{"formula": "Ru (0001), bare", "case": "inhibitor layer of bis(dimethylamino)dimethylsilane (bound by SiMe2(NMe2)2 → SiC6H17N2* + ½ H2), surface cell area 1.57 nm², 0.6 molecules nm⁻²", "xc": "r²SCAN+rVV10", "work function [eV]": 3.82}
{"formula": "reactant-side complex (gas-phase insertion, SiH3N(CH3)2 + SiCl2 → CH3N(CH3)SiH2SiHCl2)", "case": "in the singlet electronic state", "xc": "ωB97X-D3(BJ)", "entropy at 298 K and 1 bar relative to the separated reactants [J/(mol K)]": -188.5, "N-Si distance (additional bond between the two reactants) [Å]": 2.03, "N-Si Mayer bond order (additional bond between the two reactants)": 0.59, "total Hirshfeld charge on the first reactant's atoms [e]": 0.27}
{"formula": "fcc iridium", "sg": "Fm-3m, cubic", "case": "(111) single crystal, in-plane transport perpendicular to [10-1], fully diffuse surface scattering (p = 0)", "xc": "r²SCAN + a Boltzmann size-effect model", "thin-film resistivity at 295 K (5 nm thick) [μΩ cm]": 7.08, "thin-film resistivity at 295 K (10 nm thick) [μΩ cm]": 5.97, "thin-film resistivity at 295 K (20 nm thick) [μΩ cm]": 5.32}
{"formula": "aqueous cleavage of the Si-O bond of Si(OH)2-O in the ring Si(OH)2O(SiH2O) (a cluster model of strained SiO2) by F⁻", "case": "3 additional explicit water molecules, 1 M etchant, associative mechanism", "xc": "r²SCAN-D4/SMD//B3LYP-D4", "remark": "this method missed its lab check; the change with temperature is unreliable", "log10 of the Eyring rate per bond in s⁻¹ (80 °C, 1 mol/L of etchant)": 8.8}
{"formula": "clean (10-10) surface of wurtzite ZnO", "case": "N atom (in C3H8N; bonded to 2 C, and to 2 Zn of the surface) of the adsorbed product of the step Hf(NEtMe)4 → Hf(NEtMe)3* + NEtMe*, areal coverage of 0.75 per square nanometer", "xc": "r²SCAN ΔSCF on r²SCAN+rVV10 geometries", "remark": "its lab check passed, but had no case like this; the product may have lower forms", "core-level N 1s binding energy (from the vacuum level of the adsorbate-free surface, calibrated to one measured line) [eV]": 402.86}
{"formula": "beta-gallium oxide", "sg": "C2/m, monoclinic", "case": "As at the O position, O site with 4 Ga ligands, mean bond length 2.01 Å, net spin moment 0 μB when the charge is +5 and 1 μB when it is +4", "xc": "hybrid DFT (HSE06)", "remark": "it has rearranged away from the named sites; the same atoms are lower as another defect; one charge is never the lowest (negative U); an unsure charge correction", "transition level above valence band (+5/+4) [eV]": 2.43, "transition level below conduction band (+5/+4) [eV]": 1.78}
{"formula": "gas-phase ion-pair formation e⁻ + c-Si5H10 → H9Si5⁺ (SMILES [SiH]1[SiH2][SiH2][SiH2][SiH2]1) + H⁻ + e⁻", "case": "parent molecule: cyclopentasilane", "xc": "ωB97M-V//ωB97X-D3(BJ)", "remark": "not checked against measurements", "thermochemical threshold energy at 0 K [eV]": 9.51}
{"formula": "polar orthorhombic (Pca21) ZrO2 with Mo on 12.5% of the cation sites and compensating vacancies on 6.25% of the cation sites", "case": "stress-free, one quasi-random Zr26Mo4O64 cell, uniform polarization reversal with the polar and spacer layers swapping roles", "xc": "DFT-PBEsol", "remark": "not checked against measurements", "energy of the reversed state relative to the start, with the dopants left in place [meV per formula unit]": 5.2, "spontaneous polarization (half the charge switched along c) [μC/cm²]": 41.8}
{"formula": "Si–O bond cleavage in Si(OH)2F-OSiH3 (a cluster model of SiO2) by NH3 in aqueous solution", "case": "3 additional explicit water molecules, 1 M etchant, associative mechanism", "xc": "ωB97M-V/C-PCM//B3LYP-D4", "remark": "this method missed its lab check; the change with temperature is unreliable", "log10 of the Eyring rate per bond in s⁻¹ (80 °C, 1 mol/L of etchant)": -4.1}
{"formula": "β-Si3N4(0001) with 6.0 NH2 and 6.0 NH per nm²", "case": "etch step (*N)2GeF2 + HF(g) + H2O(g) → (*N)GeF3···*NH + H2O(g) (HF adding across the Ge-N back bond, with H2O as the proton's relay; once the site has reacted with 1 HF; Ge in place of the reacting Si atom; the site also has a dative bond to *NH2), 1.50 nm² cell", "xc": "HSE06-D3(BJ)//r²SCAN+rVV10", "lowest unoccupied level of the slab (after the step, with any gaseous product gone, relative to vacuum) [eV]": -0.87}
{"formula": "monoclinic hafnium oxide", "case": "interstitial Hf, in the q = +4 charge state", "xc": "DFT (r2SCAN)", "Bader charge of O (one atom 4.3 Å from the defect's centre) [e]": -1.31}
{"formula": "GaMe3 adsorbed on α-cristobalite SiO2(101) with 4.9 single silanols per nm²", "case": "molecularly adsorbed at 0.61 per nm²", "xc": "RPA@PBEsol//r²SCAN+rVV10", "remark": "not checked against measurements", "adsorption energy (negative if bound) [eV]": -0.65}
{"formula": "aqueous oxidation of the Si-H bond of Si(OSiH3)3-H (a cluster model of silicon's native oxide) by H2O2 with F⁻", "case": "3 additional explicit water molecules, 1 M preassociated etchant, stepwise oxidation", "xc": "LC-ωPBE-D3(BJ)/SMD//B3LYP-D4", "remark": "this method missed its lab check; the change with temperature is unreliable", "log10 of the Eyring rate per bond in s⁻¹ (80 °C, 1 mol/L of preassociated etchant)": -8.3}
{"formula": "the reaction cyclo[CH(SiH3)CHCHCHCH]* → cyclo[CH(SiH2)CHCHCHCH]* + H* on Co/Si-terminated CoSi2(110)", "xc": "rev-vdW-DF2", "remark": "it probably has a faster way to split; DFT didn't follow the whole path", "Si-H distance in the transition state (breaking bond) [Å]": 1.51, "magnitude of the transition state's imaginary frequency (rigid slab) [cm-1]": 82, "net Bader charge on the adsorbate in the transition state [e]": -1.18, "zero-point correction to the forward barrier [eV]": 0.00}
{"formula": "unsupported (11-20) nanosheet of 10 cation layers taken from the wurtzite polymorph of GaN (P6_3mc)", "case": "after adsorption of 1 HCl per 29 Å² on each of the two surfaces", "xc": "r²SCAN+rVV10", "remark": "not checked against measurements", "mean cation Bader charge in cation layer 1 (counted from the surface, mean of both faces) [e]": 1.59, "mean cation Bader charge in cation layer 2 (counted from the surface, mean of both faces) [e]": 1.63, "mean cation Bader charge in cation layer 3 (counted from the surface, mean of both faces) [e]": 1.62, "mean cation Bader charge in cation layer 4 (counted from the surface, mean of both faces) [e]": 1.62, "mean cation Bader charge in cation layer 5 (counted from the surface, mean of both faces) [e]": 1.62}
{"formula": "Ti substituting for Ni at the Σ5 (310)[001] symmetric tilt grain boundary in CsCl-type NiAl", "case": "one solute atom per 0.78 nm²", "xc": "DFT-PBEsol", "remark": "not checked against measurements", "segregation energy from a substitutional site in bulk NiAl (negative if bound) (most stable site) [eV]": -1.54}
{"formula": "a-In–Ga–Zn–O with cation ratio In:Ga:Zn = 10:1:1", "case": "In atom (bonded to 4 O at 2.01 to 2.06 Å), undefected host, quenched structure no. 4", "xc": "HSE06 on r²SCAN geometries", "remark": "such values missed their lab check, which had only other elements; a learned potential made the glass; the sign means little, as η is near 1", "quadrupole coupling C_Q of ¹¹⁵In [MHz]": 92}
{"formula": "pristine AlN(10-10)", "case": "F atom (bonded to W; F-W 1.82 Å; one of 2 alike) of intact adsorbed WF6, areal coverage of 1.08 per square nanometer", "xc": "r²SCAN on r²SCAN+rVV10 geometries", "remark": "partly dissociated, with a bond stretched by over 18%; at best metastable, as a reacted form is lower; less sure, as electrons probably drifted into a level that the hole pulls down", "Bader charge of F (with the core hole, counting its charge) [e]": 0.06, "adsorbate's gain of Bader electrons with the core hole (which overstates the charge transfer)": 0.39}
{"formula": "amorphous InGaZnO4 of low density (5.53 g/cm³)", "case": "In atom (bonded to 4 O and 1 H; to 5 O without the defect; 2.18 Å from the defect) at an O vacancy holding one H (charge -1; as H on metal; the missing O was bonded to 3 In and 1 Zn; nearest metals In at 1.7 Å, Zn at 2.0 Å, In at 2.5 Å, In at 2.7 Å and In at 2.8 Å)", "xc": "HSE06 on r²SCAN geometries", "remark": "such values missed their lab check, which had only other elements; a learned potential made the glass; it may ionize in a larger cell; metals trap two of the electrons, and in HSE06 such forms are almost never as stable as charge +1", "quadrupole coupling C_Q of ¹¹⁵In [MHz]": -278}
{"formula": "surface reaction Me-amd(ads) + H2O(ads) → HMe-amd(ads) + OH(ads) on Ni(111)", "case": "HMe-amd: N,N'-dimethylacetamidine, Me-amd: N,N'-dimethylacetamidinate", "xc": "harmonic transition-state theory on optB88-vdW//rev-vdW-DF2", "remark": "the same calculation in rev-vdW-DF2 missed its lab check on barriers", "log10 of the forward rate constant in s⁻¹ (200 °C, per site at unit coverages)": 8.8, "log10 of the forward rate constant in s⁻¹ (300 °C, per site at unit coverages)": 9.0, "log10 of the forward rate constant in s⁻¹ (400 °C, per site at unit coverages)": 9.1, "log10 of the backward rate constant in s⁻¹ (300 °C, per site at unit coverages)": 10.7}
{"formula": "a free-standing (100) film of 5 cation layers cut from rutile (P42/mnm) SnO2", "case": "bare", "xc": "HSE06 on r²SCAN+rVV10 geometries", "remark": "not checked against measurements; the k-mesh can miss a band edge", "ionisation energy (mean of both faces) [eV]": 9.13, "electron affinity (mean of both faces) [eV]": 6.08, "calculated band gap (counting any surface states) [eV]": 3.04}
{"formula": "amorphous Al2O3 with 7.2 OH/nm²", "case": "H2 adsorbed on a full inhibitor layer of 1,2,4-triazole (bound by triazole + OH* → C2H2N3* + H2O; 2.7 per nm²), in-plane cell area 1.11 nm², pressure of the gas 10 Pa", "xc": "transition-state theory on HSE06-D3(BJ)//r²SCAN+rVV10", "remark": "r2SCAN+rVV10 missed its lab check on layers' densities and losses; one patch of a glass that a learned potential made; the slab has a lower form", "log10 of the equilibrium fractional coverage by the intact molecule, ignoring reactions (250 °C)": -9.2}
{"formula": "gas-phase reaction ZnBr2 + H2O → ZnBr(OH) + HBr", "xc": "ωB97M-V//PBE0-D3(BJ)", "remark": "not checked against measurements", "reaction enthalpy at 298 K [kJ/mol]": 102.0, "Gibbs energy of reaction at 298 K and 1 bar [kJ/mol]": 98, "Gibbs energy of reaction at 500 K and 1 bar [kJ/mol]": 94, "Gibbs energy of reaction at 700 K and 1 bar [kJ/mol]": 90}
{"formula": "Y2AlGe3", "sg": "Pnma, orthorhombic", "case": "DFT-r2SCAN optimised structure, b0 < a0 < c0", "xc": "PBEsol + Boltzmann transport with a constant mean free path", "remark": "the same calculation in r2SCAN missed its lab check; a component's sign depends on the scattering that is assumed; so anisotropic that a polycrystal's value can lie far from the mean", "ordinary weak-field Hall coefficient at 295 K (negative if electron-like) (field along a) [×10⁻¹⁰ m³/C]": -5.93, "ordinary weak-field Hall coefficient at 295 K (negative if electron-like) (field along b) [×10⁻¹⁰ m³/C]": 1.57, "ordinary weak-field Hall coefficient at 295 K (negative if electron-like) (field along c) [×10⁻¹⁰ m³/C]": 4.87, "ordinary weak-field Hall coefficient at 295 K (negative if electron-like) (averaged over directions) [×10⁻¹⁰ m³/C]": 0.170}
{"formula": "reaction in which aqueous H2O2 oxidizes the germanium–germanium bond of the Ge(GeH3)(SiH3)(OH)-GeH3 cluster model for SiGe", "case": "3 additional explicit water molecules, 1 M etchant, single-step oxidation, alternative to the lowest pathway found", "xc": "r²SCAN-D4/SMD//B3LYP-D4", "remark": "this method missed its lab check; ωB97M-V's barriers for Ge and SiGe are far above those from measured etch rates", "Gibbs energy barrier at 25 °C (largest rise from the reactants or any minimum reached first) [kJ/mol]": 91.5}
{"formula": "gas-phase reaction Hf(CH3O)(MeCp)2(CH3) + HOSiH2OSiH2OH → Hf(OSiH2OSiH2OH)(CH3O)(MeCp)(CH3) + MeCpH", "case": "second reactant: a molecular model of a pair of neighbouring silanols; surface modeled: silica; MeCpH: 1-methylcyclopentadiene", "xc": "ωB97X-D3(BJ)", "activation entropy at 298 K and 1 bar (from separated reactants, singlet path) [J/(mol K)]": -220.4, "zero-point contribution to the activation enthalpy (from separated reactants, singlet path) [kJ/mol]": -8.4}
{"formula": "LaF3(0001)", "case": "reaction La* + 3 F* + Sn(acac)2(g) → La vacancy + LaF2(acac)(g) + SnF(acac)(g) at a top La atom (originally bonded to 9 F), 1.33 nm^2 surface supercell", "xc": "ωB97M-V//r²SCAN+rVV10", "remark": "r2SCAN+rVV10 missed its lab check on which materials etch", "overall reaction energy per atom removed [eV]": 5.82}
{"formula": "gas-phase dissociative electron attachment e⁻ + SnCl3(SMe) → SnCl3⁻ + SMe", "xc": "r²SCAN-D4//ωB97X-D3(BJ)", "remark": "not checked against measurements", "thermochemical threshold energy at 0 K [eV]": -1.40}
{"formula": "zb-Al0.83Sc0.17N:Lu with Lu on 12.5% of cation sites", "case": "relaxed lattice parameters and positions (zero stress), one Al34Sc8Lu6N48 SQS, no configurational averaging", "xc": "DFT (r2SCAN)", "remark": "not checked against measurements", "energy relative to the wurtzite phase [meV per formula unit]": 101.1}
{"formula": "SiO2 on the polar faces of 4H-SiC", "case": "O atom (bonded to 2 Si at 1.65 to 1.66 Å with an angle of 121°; 2.8 Å from the defect's centre; 1.0 Å into the amorphous SiO2 from the interface at the Si face (0001) of 4H-SiC) at an O dangling bond (backed by one Si) with F in place of the O (charge 0; 3.3 Å into the amorphous SiO2 from the interface at the Si face (0001) of 4H-SiC) in a stack", "xc": "PBEsol ΔSCF on HSE06 geometries", "remark": "atoms' shifts narrowly missed their lab check; one small model of the interface", "core-level O 1s binding-energy shift (relative to the same atom without the defect) [eV]": -0.37, "initial-state part of the O 1s shift (relative to the same atom without the defect) [eV]": -0.44, "final-state (screening) part of the O 1s shift (relative to the same atom without the defect) [eV]": 0.07}
{"formula": "reaction MoH2(Cp)* → MoH2* + (Cp)* on Si-terminated tetragonal MoSi2(112)", "xc": "harmonic transition-state theory on r²SCAN+rVV10//rev-vdW-DF2", "remark": "the same calculation in rev-vdW-DF2 missed its lab check on barriers; the surface itself rearranges; a much lower path may exist; the saddle is mainly another motion than the bond's breaking", "log10 of the backward rate constant in s⁻¹ (300 °C, per site at unit coverages)": 4.7}
{"formula": "gas-phase ligand exchange between Si(CH3)4 and SiH2Cl2 to form SiCl(CH3)3 and SiH2ClCH3", "xc": "r²SCAN-D4//ωB97X-D3(BJ)", "remark": "not checked against measurements", "reaction enthalpy at 298 K [kJ/mol]": -26.9}